* Fe3Al (space group Immm): r2SCAN net magnetic moment 1.86 μB/atom; vs experimental value: Fe3Al (Fm-3m): saturation moment per atom 1.3 μB
* Na2TlTiCl6 (space group P1): r2SCAN+U+rVV10 net magnetic moment 0.10 μB/atom
* Ti7Bi2 (space group P-62m): r2SCAN net magnetic moment 0.00 μB/atom
* double perovskite Ca2CrMoO6: r2SCAN+U net magnetic moment 0.00 μB/atom
* PtRuO4 (space group Cmmm): r2SCAN net magnetic moment 0.00 μB/atom
* NaMgFe(SO4)3 (space group R-3): r2SCAN+U net magnetic moment 0.00 μB/atom
* MnIr2 (space group Cm): r2SCAN net magnetic moment 0.00 μB/atom
* K2BiCrSe4 (space group P2/m): r2SCAN+rVV10 net magnetic moment 0.00 μB/atom
* ordered Zr0.5Ti0.5Pd3 (space group P4/mmm): r2SCAN net magnetic moment 0.00 μB/atom
* Na3ScCr2O6 (space group C2/m): r2SCAN+U net magnetic moment 0.00 μB/atom
* EuBr2·6H2O (space group P321): r2SCAN+rVV10 net magnetic moment 0.33 μB/atom
* Yb2Cu3(TeO3)4Cl4 (space group P-1): r2SCAN+U+rVV10 net magnetic moment 0.00 μB/atom
* HfV5Ga6 (space group Cmmm): r2SCAN net magnetic moment 0.00 μB/atom
* C17H15NNiO5S (space group P-1): r2SCAN+rVV10 net magnetic moment 0.00 μB/atom
* RbW2MoO8 (space group P-3m1): r2SCAN+U net magnetic moment 0.00 μB/atom
* AcCrPuO6 (space group P-31c): r2SCAN+U net magnetic moment 0.56 μB/atom